{"formula": "ScSbS3", "sg": "Pnma", "case": "Sn substituting for Sc (SnSc)", "xc": "the study of a defect in HSE06 (with r2SCAN's lattice and size correction)", "Sn donor level below the conduction band minimum (HSE06) [eV]": 0.55, "HSE06 acceptor ionisation energy of the defect, measured from the top of the valence band [eV]": 1.58, "ionisation energy of the defect's deepest level with respect to the nearer band edge (HSE06) [eV]": 0.55}